## Sn₂SSe, atomically thin sheet
DFT (PBE) results
ionization energy: 4.2 eV

## InSbSeTe2, sheet
revTPSS results
remark: doubtful
ionization energy: 5.0 eV